When a 2D form of Ta2W2O11 (R-3m, No. 166) (2L) is calculated with rVV10, the ionization potential is 8.98 eV.
When the (100) surface of BaMgS2 (Pnma) (3.6 Å film) is calculated with EV93, the ionization potential is 4.39 eV.